| Crystal | Symmetry | Theory | Formation energy [eV/atom] |
|---|---|---|---|
| monoclinic RuCu$_{11}$ | C2/m | r²SCAN | 0.1 |